Computed values

crystal	space group	system	theory	total energy with respect to the I-4 configuration with 100% unlike-atom pairs [meV per atom]
BeNaAgSiSe4	C2	-	r²SCAN	32.36
KGaSiS4	I-4	I-4 order with 33% unlike pairs	r²SCAN	62.11